We ran LAK on r²SCAN geometries on AlSb (F-43m) with Cd on 6.25% of the Al sites (1.1×10²¹ cm⁻³) (periodic array of neutral dopants, at the undoped r2SCAN+rVV10 lattice, no spin-orbit coupling) (remark: not checked against measurements) and found that its Fermi level depth below the valence band maximum (undoped host, rigid-band approximation, same hole concentration) is 0.281 eV and its g(EF) of the undoped host in the rigid-band model at equal hole concentration is 6.1e+21 per eV per cm³.
When a Ga atom (neighbours O at 1.88, 1.92, 1.98, 2.03 and 2.04 Å; nearest metal Zn at 3.06 Å; 5.62 Å from the defect) at an O vacancy with one H 2.5 Å away (charge 0; as H on metal; the missing O was bonded to 2 In and 2 Zn; the metals nearest to the vacant site are In at 2.3 Å, Zn at 2.4 Å, Zn at 2.4 Å, In at 2.8 Å and Zn at 2.9 Å) in amorphous form of InGaZnO4 is calculated with r2SCAN (remark: a learned potential made the glass; it may ionize in a larger cell; this form is never the stable one in HSE06), the s-like net spin within the atom's PAW radius is 0.008 electrons, the p-projected spin density integrated over the atomic PAW sphere is 0.003 electrons and the d-orbital spin population in the atom's PAW sphere is 0.001 electrons.
We ran B3LYP-D4/C-PCM on the first intermediate in the aqueous cleavage of the Si-O bond of SiF3-OHf(OH)3 (a cluster model of a silicate of Hf) by HF with H3O⁺ (3 further explicit waters, etchant at 1 mol/L, its parts already together, associative path; at this point: adduct) and found that its interatomic distance r(Si-O) for the bond to the departing group is 1.628 angstrom.
When a Mg_Ge center in quartz-type GeO2 (charge -1, spin 1/2, about C2 symmetry, nucleus: Ge with 4 O at 1.74 to 1.76 Å, 1.74 Å from the atom with the most spin, mean of 2 alike) is calculated with DD-PBE0 on HSE06 geometries, the nuclear quadrupole coupling constant CQ of ⁷³Ge is 19.7 MHz and the atomic spin population (Voronoi partitioning) is -0.006 electrons.
We ran r2SCAN on an O atom (bonded to 2 Ga and 1 Zn; 2.91 Å from the defect) at an O vacancy holding one H (charge -1; as H on metal; the missing O was bonded to 1 In and 2 Zn; nearest metals Zn at 1.7 Å, Zn at 1.9 Å, In at 2.3 Å, Ga at 3.3 Å and Ga at 3.7 Å) in amorphous In-Ga-Zn oxide (In:Ga:Zn = 1:2:1) (remark: such values missed their lab check; a learned potential made the glass; metals trap two of the electrons, and in HSE06 such forms are almost never as stable as charge +1) and found that its oxygen-17 quadrupolar coupling C_Q is 5.91 MHz and its electric-field-gradient (EFG) asymmetry η is 0.24.
When an ordered monolayer of the thiol C11H22S (R-SH → RS* + H*, R = undec-10-enyl, H* on a surface anion) on uncoated AlN(10-10) substrate (packing density 3.24 molecules/nm², 1 per supercell) is calculated with optB88-vdW on rev-vdW-DF2 geometries (remark: this kind of calculation missed its lab check; such changes were mostly too negative), the coating-induced work function change Δφ from the vacuum level shift under flat-band conditions is -0.63 eV.
We ran TASK on r²SCAN geometries on Ga_Cd-doped wurtzite CdSe (P63mc, 2.78% of Cd sites, 4.9×10²⁰ cm⁻³) (ordered doping with neutral centers, lattice parameters constrained to undoped r2SCAN+rVV10 values, excluding spin-orbit coupling) (remark: the same calculation in HSE06 missed its lab check; the mass is rough, as the band is strongly mixed) and found that its optical (conductivity) effective mass of electrons is 0.380 m₀ and its bare plasma frequency ωp is 1.33 eV.
We ran HSE06-D3(BJ)//r²SCAN+rVV10 on the etch step Br2(g) → Br (on a further Ge) + Br (on the site's own Ge), with the surface's Ge-Ge and Ge-Ge (the named bond) parted, and Ge-H formed (the first reaction of Br2 near the Ge-Ge back bond of (*Ge)3GeH) on Ge(111) with a monolayer of H (one on each outermost Ge atom) (1.25 nm² surface cell) (remark: r2SCAN+rVV10 missed its lab check on barriers; a lower path may exist; another bond may react more easily) and found that its activation energy from the adsorbed state is 0.87 eV, its transition-state energy relative to the separated reactants is 0.44 eV, its backward barrier is 0.94 eV and its overall energy barrier (largest rise from any state to a later one) is 0.87 eV.
When the product complex of the gas-phase protolysis WH2Cp2 + CH3SH → WH2(CH3S)Cp + CpH (singlet) is calculated with PW6B95-D3(BJ)//ωB97X-D3(BJ) (remark: not checked against measurements), the ΔH(298 K) relative to separated reactants is 20.9 kJ mol⁻¹.
When the dissociation of adsorbed N2O into NO* and N* on Ru(0001) bearing 1.3 hexafluoroacetylacetonate per nm² (1.59 nm² cell, hfac: hexafluoroacetylacetonate) is calculated with optB88-vdW//rev-vdW-DF2 (remark: not checked against measurements), the ΔrE for separately adsorbed species is -2.30 eV.
When a C atom (in a molecule with no bond to the surface; bonded to 3 H and Hf) of intact adsorbed Hf(MeCp)2Me(OMe) on β-Si3N4(0001) surface with 6.0 NH2 and 6.0 NH groups per nm² (surface coverage 0.67 nm⁻²) is calculated with PBEsol ΔSCF on r²SCAN+rVV10 geometries (remark: its lab check passed, but had no case like this), the C 1s BE (vs. E_vac of the adsorbate-free surface, one-point calibration to experiment) is 287.36 eV.
When N on O's site next to Na on Zn's site in wurtzite ZnO (P63mc) (charge -1, spin 1/2, about C3v symmetry, nucleus: Na with 3 O at 2.16 to 2.17 Å and 1 N at 2.30 Å, part of the defect, 2.3 Å from the atom with the most spin) is calculated with HSE06 (remark: the isotropic part lacks core polarization), the principal component of the sodium-23 hyperfine interaction closest to zero is 29.7 MHz, the principal ²³Na hyperfine coupling constant (intermediate in magnitude) is 29.7 MHz and the principal ²³Na hyperfine coupling constant (largest in magnitude) is 56.8 MHz.
We ran r²SCAN+rVV10 on the reaction SiH4(g) → SiH3* + H* (dissociative adsorption; SiH3 goes to the P atom and H to the In atom) at two top atoms that face each other across a trough (bare In and bare P) on clean InP(110) (1.47 nm² cell) (remark: not checked against measurements) and found that its adsorption energy E_ads of the reactant (negative = exothermic) is -0.36 eV and its E(product) − E(separated reactants) is -0.34 eV.
When the (P_N–Ca_Ga) defect complex in GaN (energetically preferred configuration in each charge state) is calculated with HSE06 (remark: its two charges lie on unlike sites or axes; not checked against measurements), the Fermi level above EV at which the stable charge state changes between +1 and 0, for a hydrostatic volume change of -1.5% is 1.083 eV, the Fermi level above EV at which the stable charge state changes between +1 and 0, for a hydrostatic volume change of +1.5% is 1.073 eV, the (+1/0) charge transition level above the VBM at +2% biaxial strain in the (001) plane is 0.618 eV and the thermodynamic transition level (+1/0) relative to the valence band maximum, uniaxial stress along [100] giving +1% strain, energetically preferred orientation is 1.067 eV.
When the etch step Cl2(g) → Cl (held as an anion, near the surface but with no covalent bond to it) + Cl (on a further Ge and a further Si), with the surface's Ge-Si parted (the first reaction of Cl2 near the Si-Ge back bond of (*Ge)2(*GeCl)SiCl) on (2×1)-reconstructed Si0.5Ge0.5(100) surface with each dimer atom terminated by one chlorine atom (near the site: one Ge that starts bonded to Si at 2.38, Ge at 2.44, Ge at 2.44 and Ge at 2.45 Å, 1.22 nm² cell) is calculated with r²SCAN+rVV10 (remark: its k-points omit Γ, so the gap may be too wide; one random arrangement of the alloy), the calculated E_gap (thin slab, incl. surface states, before reaction) is 1.48 eV, the calculated band gap of the thin slab at the transition state, including surface states is 1.22 eV and the calculated band gap of the thin slab with adsorbed products, including surface states is 1.18 eV.
We ran r²SCAN on HSE06 geometries on Ge on Al's site next to Zn on Al's site in α-Al2O3 (R-3c) (charge +1, spin 1/2, about C1 symmetry, nucleus: Al with 6 O at 1.85 to 1.95 Å, 1.86 Å from the atom with the most spin) and found that its e²qQ/h of ²⁷Al is -1.79 MHz and its atomic spin population (Voronoi partitioning) is -0.003 electrons.
We ran rev-vdW-DF2//r²SCAN+rVV10 on initially bare α-quartz SiO2(0001), closed by siloxane bridges, after replacing 2.8 O per nm² by S (1.44 nm² surface cell) and found that its vacuum level offset between the modified and unmodified surfaces (modified minus unmodified), referenced to the bulk-like region of the slab is -0.13 eV.
When an O atom (bonded to 1 In and 2 Ga; to 2 In and 2 Ga without the defect; 2.70 Å from the defect) at interstitial H (charge -1; as H on metal; nearest metals In at 1.8 Å, In at 2.0 Å, Ga at 2.8 Å, Ga at 2.8 Å and In at 3.2 Å) in In-Ga-O in the amorphous phase (In:Ga at. ratio 1:5) is calculated with LAK on r²SCAN geometries (remark: such values missed their lab check; a learned potential made the glass; usually not the lowest form at this charge; includes a lasting rearrangement of the glass), the oxygen-17 quadrupolar coupling C_Q is 3.34 MHz.
We ran r²SCAN+rVV10 on initially clean Au(111) after adsorption of 27.5 F atoms per nm² (0.87 nm² surface cell) (remark: a rebuilt layer, which a real surface needn't reach) and found that its mean Bader charge of lifted surface Au bonded to 4 F from the added atoms, before modification is -0.03 e and its mean Bader charge after the modification, lifted surface Au bonded to 4 F of the added atoms is 1.54 e.
We ran LAK on r²SCAN geometries on an O atom (bonded to 2 In and 1 Zn; to 3 In and 1 Zn without the defect; 2.75 Å from the defect) at an O vacancy (charge +2; the missing O was bonded to 3 In; nearest metals In at 2.3 Å, In at 2.4 Å, In at 2.4 Å, In at 3.2 Å and In at 3.5 Å) in amorphous In-Zn oxide (In:Zn = 5:1) (remark: such values missed their lab check; a learned potential made the glass) and found that its oxygen-17 quadrupolar coupling C_Q is 4.69 MHz.
We ran ωB97M-V//ωB97X-D3(BJ) on the reactant-side complex of the gas-phase abstraction V(N(CH3)2)4 + CH3 = V(CH3NCH2)(N(CH3)2)3 + CH4 (spin multiplicity 3) (remark: not checked against measurements) and found that its ΔH(298 K) relative to separated reactants is -5.6 kJ mol⁻¹.
When the (Ti_Hf–La_Hf) defect complex in HfZrO4 (Pc) (polar orthorhombic phase, Hf and Zr in alternate (001) planes, charge 0, spin 1/2, about C1 symmetry, nucleus: La with 8 O at 2.21 to 3.00 Å, part of the defect, 4.7 Å from the atom with the most spin) is calculated with PBEsol on HSE06 geometries (remark: hardly checked against measurements for such a metal; a lower, rearranged state exists; the isotropic part lacks core polarization), the ¹³⁹La isotropic hyperfine coupling constant is 18.3 MHz and the anisotropic HF constant b of ¹³⁹La (defined by A∥ = a + 2b) is 13.6 MHz.
We ran rev-vdW-DF2 on the Hf(NH2)Br2 adsorbate on the Hf/N-terminated HfN(100) facet and found that its N–H bond length in the adsorbate is 1.03 angstrom.
When an O atom (bonded to 1 In and 2 Ga; 3.34 Å from the defect) at an O vacancy holding one H (charge -1; as H on metal; the missing O was bonded to 2 In and 2 Ga; nearest metals In at 1.6 Å, In at 2.1 Å, Ga at 2.2 Å, Ga at 2.3 Å and Zn at 3.4 Å) in amorphous In-Ga-Zn oxide (In:Ga:Zn = 2:3:1) is calculated with r2SCAN (remark: such values missed their lab check; a learned potential made the glass; metals trap two of the electrons, and in HSE06 such forms are almost never as stable as charge +1), the oxygen-17 quadrupolar coupling C_Q is 3.62 MHz and the electric-field-gradient (EFG) asymmetry η is 0.41.
We ran r²SCAN+rVV10 on an adsorbed Cl atom on an isolated WS2 monolayer (2H polytype) with both in-plane lattice constants expanded by 2% (remark: such values missed their lab check) and found that its (0/+1) charge transition level above the VBM is -0.05 eV, its (0/+1) charge transition level below the CBM is 1.52 eV, its CTL (+1/0) w.r.t. vacuum is -5.86 eV, its (-1/0) charge transition level above the VBM is 0.96 eV, its (-1/0) charge transition level below the CBM is 0.51 eV and its CTL (0/-1) w.r.t. vacuum is -4.86 eV.
We ran LAK ΔSCF on r²SCAN geometries on an O atom (neighbours In at 2.05 Å (which has 5 O), In at 2.09 Å (6 O), In at 2.19 Å (6 O); 2.94 Å from the defect) at an O vacancy (charge 0; the missing O was bonded to 1 In, 2 Ga and 1 Zn; nearest metals Ga at 1.6 Å, Ga at 1.6 Å, In at 2.2 Å, Zn at 2.4 Å and In at 3.7 Å) in amorphous mixed oxide of indium, gallium and zinc in the atomic proportions 2:1:1 (remark: not checked against measurements; a learned potential made the glass) and found that its O 1s chemical shift in binding energy, referenced to the average of all O sites in the defect-free film is -0.10 eV.
When ScCl3/ScSi(010) (Sc/Si-terminated, axis convention c < a < b) is calculated with rev-vdW-DF2, the change in zero-point energy upon adsorption is 0.03 eV, the Bader charge on the adsorbate (net) is -0.72 e, the work-function difference between the surface with and without the adsorbate, one adsorbate per 1.16 nm² is 0.65 eV and the wavenumber of the stiffest harmonic adsorbate mode is 334 cm-1.
We ran PBE0-D3(BJ)//ωB97X-D3(BJ) on the gas-phase formation of Ni(SiCl3)Cl and SiCl4 from NiCl2 and Si2Cl6 by silylation (remark: not checked against measurements) and found that its activation enthalpy at 298 K relative to the separated reactants on the triplet surface is 63.2 kJ mol⁻¹.
We ran r2SCAN on a Zn atom (bonded to 4 O; 3.42 Å from the defect) at an O vacancy (charge +2; the missing O was bonded to 2 Ga and 1 Zn; nearest metals Ga at 2.1 Å, Zn at 2.6 Å, Zn at 3.0 Å, Ga at 3.3 Å and Zn at 3.4 Å) in amorphous Ga-Zn oxide (Ga:Zn = 1:5) (remark: not checked against measurements; a learned potential made the glass; without the cell's charged background, about 0.2 eV higher per unit of positive charge; with the core hole its sign may differ) and found that its Zn 1s XPS binding energy shift (initial-state approximation) referenced to the mean of all Zn sites in the defect-free film is 0.11 eV and its defect-induced initial-state shift in the Zn 1s binding energy of the same atom is 0.20 eV.
When adsorbed O2 on Ir(111) (cyclopentadienyl precoverage 1.2 nm⁻²) (surface cell area 1.61 nm²) is calculated with optB88-vdW//rev-vdW-DF2 (remark: the same calculation in rev-vdW-DF2 missed its lab check on clean surfaces; the clean surface's cell may differ in width), the shift in adsorption energy vs. the clean surface (positive if weaker) is -0.05 eV.
We ran RPBE//rev-vdW-DF2 on the reaction H2* → 2 H* on Al/Co-terminated CoAl(110) precovered with 7.7 Cl per nm² (surface cell area 0.91 nm²) (remark: the program warned about an electronic state) and found that its reverse reaction barrier with respect to separately adsorbed products is 2.12 eV and its saddle-point energy with respect to the gaseous reactant is 1.44 eV.
When monolayer Pb2STe in the SnS structure, Pb and S on top, Pb and Te at the bottom (zigzag polar variant, lattice held at that of the polar form) is calculated with r²SCAN+rVV10 (remark: not checked against measurements), the total energy minus that of the polar form is 39.22 meV per 4-atom cell.